First-principles data

crystal  symmetry  theory  formation energy [eV/atom]
BaNi2Fe2N4  P4/nbm  r²SCAN  -0.15
Tc3AlCu3LaO12  R-3, no. 148  r2SCAN+U  -1.97